{"formula": "gas-phase dissociation GeMe3(O2CH) → GeMe3 + O2CH", "xc": "CCSD(T)//ωB97X-D3(BJ)", "remark": "not checked against measurements", "dissociation energy at 0 K [eV]": 4.75}
{"formula": "gas-phase dissociation TeMePh → TeMe + Ph", "xc": "PBE0-D3(BJ)//ωB97X-D3(BJ)", "remark": "not checked against measurements", "dissociation energy at 0 K [eV]": 2.64}
{"formula": "gas-phase dissociation Ta(CH2SiMe3)Cl4 → Ta(CH2SiMe3)Cl3 + Cl", "xc": "r2SCAN-D4//ωB97X-D3(BJ)", "remark": "not checked against measurements", "dissociation energy at 0 K [eV]": 4.04}
{"formula": "the gas-phase dissociation Ge(dmae)2 → Ge(dmae) + dmae", "case": "dmae: 2-dimethylaminoethoxo", "xc": "PBE0-D3(BJ)//ωB97X-D3(BJ)", "remark": "not checked against measurements", "dissociation energy at 0 K [eV]": 3.83}
{"formula": "the gas-phase dissociation Co(NH2)(cod) → Co(cod) + NH2", "case": "cod: 1,5-cyclooctadiene", "xc": "ωB97M-V//ωB97X-D3(BJ)", "remark": "not checked against measurements; spin-contaminated", "dissociation energy at 0 K [eV]": 3.33}
{"formula": "gas-phase dissociation Cu(nacnac)(C2H4) → Cu(nacnac) + C2H4", "case": "nacnac: N,N'-dimethyl-2,4-pentanediiminato", "xc": "ωB97M-V//ωB97X-D3(BJ)", "remark": "not checked against measurements", "dissociation energy at 0 K [eV]": 1.28}
{"formula": "gas-phase dissociation CoFCl(tmeda) → CoCl(tmeda) + F", "case": "tmeda: tetramethylethylenediamine", "xc": "B2GP-PLYP-D3(BJ)//ωB97X-D3(BJ)", "remark": "not checked against measurements", "dissociation energy at 0 K [eV]": 4.89}
{"formula": "gas-phase dissociation WCl5(NMe3) → WCl4(NMe3) + Cl", "xc": "ωB97M-V//ωB97X-D3(BJ)", "remark": "not checked against measurements", "dissociation energy at 0 K [eV]": 2.37}
{"formula": "gas-phase dissociation Se(NH2)(OtBu) → Se(OtBu) + NH2", "xc": "r2SCAN-D4//ωB97X-D3(BJ)", "remark": "not checked against measurements", "dissociation energy at 0 K [eV]": 2.40}
{"formula": "gas-phase dissociation Co(iPr-amd)2 → Co(iPr-amd) + iPr-amd", "case": "iPr-amd: N,N'-diisopropylacetamidinato", "xc": "B2GP-PLYP-D3(BJ)//ωB97X-D3(BJ)", "remark": "not checked against measurements; spin-contaminated; an electronic state is unsure", "dissociation energy at 0 K [eV]": 4.80}
{"formula": "the gas-phase dissociation PH2(NiPr2) → PH(NiPr2) + H", "xc": "B2GP-PLYP-D3(BJ)//ωB97X-D3(BJ)", "remark": "not checked against measurements", "dissociation energy at 0 K [eV]": 2.97}
{"formula": "gas-phase dissociation WCl4(OiPr)2 → WCl3(OiPr)2 + Cl", "xc": "B2GP-PLYP-D3(BJ)//ωB97X-D3(BJ)", "remark": "not checked against measurements", "dissociation energy at 0 K [eV]": 2.82}
{"formula": "gas-phase dissociation TeMe(OtBu) → Te(OtBu) + CH3", "xc": "B2GP-PLYP-D3(BJ)//ωB97X-D3(BJ)", "remark": "not checked against measurements", "dissociation energy at 0 K [eV]": 2.16}
{"formula": "the gas-phase dissociation CoCp(CO)(NMe3) → Co(CO)(NMe3) + Cp", "xc": "B2GP-PLYP-D3(BJ)//ωB97X-D3(BJ)", "remark": "not checked against measurements; a ground state's spin is unsure; spin-contaminated; an electronic state is unsure", "dissociation energy at 0 K [eV]": 2.84}
{"formula": "gas-phase dissociation Ti(NCO)(NMe2)3 → Ti(NMe2)3 + NCO", "xc": "ωB97M-V//ωB97X-D3(BJ)", "remark": "not checked against measurements", "dissociation energy at 0 K [eV]": 4.81}
{"formula": "the gas-phase dissociation Cr(CO)4(PF3) → Cr(CO)3(PF3) + CO", "xc": "r2SCAN-D4//ωB97X-D3(BJ)", "remark": "not checked against measurements", "dissociation energy at 0 K [eV]": 1.96}
{"formula": "gas-phase TiCl3(OAc) fragmenting into TiCl2(OAc) and atomic chlorine", "xc": "CCSD(T)//ωB97X-D3(BJ)", "remark": "not checked against measurements; some of this molecule's thresholds have a large triples correction", "dissociation energy at 0 K [eV]": 3.36}
{"formula": "gas-phase dissociation MoO2H(iPr-amd) → MoO2H + iPr-amd", "case": "iPr-amd: N,N'-diisopropylacetamidinato", "xc": "PBE0-D3(BJ)//ωB97X-D3(BJ)", "remark": "not checked against measurements", "dissociation energy at 0 K [eV]": 4.60}
{"formula": "gas-phase dissociation CoCp(vtms) → CoCp + SiMe3(vinyl)", "case": "vtms: vinyltrimethylsilane", "xc": "r2SCAN-D4//ωB97X-D3(BJ)", "remark": "not checked against measurements", "dissociation energy at 0 K [eV]": 2.35}
{"formula": "the gas-phase dissociation ZrCl3(dmae) → ZrCl3 + dmae", "case": "dmae: 2-dimethylaminoethoxo", "xc": "ωB97M-V//ωB97X-D3(BJ)", "remark": "not checked against measurements", "dissociation energy at 0 K [eV]": 5.60}
{"formula": "gas-phase dissociation YH(OEt)2 → YH(OEt) + OEt", "xc": "CCSD(T)//ωB97X-D3(BJ)", "remark": "not checked against measurements; a structure keeps a stray imaginary mode", "dissociation energy at 0 K [eV]": 5.04}
{"formula": "gas-phase dissociation SnCl2(NMe2) → SnCl2 + NMe2", "xc": "CCSD(T)//ωB97X-D3(BJ)", "remark": "not checked against measurements", "dissociation energy at 0 K [eV]": 1.05}
{"formula": "the gas-phase dissociation CoCp(CO)(OH2) → CoCp(OH2) + CO", "xc": "PBE0-D3(BJ)//ωB97X-D3(BJ)", "remark": "not checked against measurements; a ground state's spin is unsure", "dissociation energy at 0 K [eV]": 1.56}
{"formula": "gas-phase dissociation Sc(tBu)Cl2 → Sc(tBu)Cl + Cl", "xc": "ωB97M-V//ωB97X-D3(BJ)", "remark": "not checked against measurements", "dissociation energy at 0 K [eV]": 5.37}
{"formula": "gas-phase dissociation MnCp(CO)2(N2) → Mn(CO)2(N2) + Cp", "xc": "B2GP-PLYP-D3(BJ)//ωB97X-D3(BJ)", "remark": "not checked against measurements; the double hybrid and the other functionals disagree; spin-contaminated", "dissociation energy at 0 K [eV]": 6.18}
{"formula": "the gas-phase dissociation BCl2(NC4H8) → BCl2 + NC4H8", "case": "ligand: pyrrolidino", "xc": "r2SCAN-D4//ωB97X-D3(BJ)", "remark": "not checked against measurements", "dissociation energy at 0 K [eV]": 4.99}
{"formula": "gas-phase dissociation SbH(NEtMe)2 → SbH(NEtMe) + NEtMe", "xc": "PBE0-D3(BJ)//ωB97X-D3(BJ)", "remark": "not checked against measurements", "dissociation energy at 0 K [eV]": 2.01}
{"formula": "the gas-phase dissociation Ni(vtms)(CO)3 → Ni(vtms)(CO)2 + CO", "case": "vtms: vinyltrimethylsilane", "xc": "r2SCAN-D4//ωB97X-D3(BJ)", "remark": "not checked against measurements", "dissociation energy at 0 K [eV]": 0.94}
{"formula": "the gas-phase dissociation CoCp(vtms) → Co(vtms) + Cp", "case": "vtms: vinyltrimethylsilane", "xc": "ωB97M-V//ωB97X-D3(BJ)", "remark": "not checked against measurements; a ground state's spin is unsure; spin-contaminated", "dissociation energy at 0 K [eV]": 4.06}
{"formula": "gas-phase dissociation c-C4H3F5 → C4H2F5 (SMILES FC1[CH]C(F)(F)C1(F)F) + H", "case": "parent molecule: 1,1,2,2,3-pentafluorocyclobutane", "xc": "CCSD(T)//ωB97X-D3(BJ)", "remark": "not checked against measurements", "dissociation energy at 0 K [eV]": 4.42}
{"formula": "gas-phase dissociation Al(CH2SiMe3)Cl2 → AlCl2 + CH2SiMe3", "xc": "CCSD(T)//ωB97X-D3(BJ)", "remark": "not checked against measurements", "dissociation energy at 0 K [eV]": 3.66}
{"formula": "gas-phase dissociation S(OiPr)2 → S(OiPr) + OiPr", "xc": "ωB97M-V//ωB97X-D3(BJ)", "remark": "not checked against measurements", "dissociation energy at 0 K [eV]": 2.78}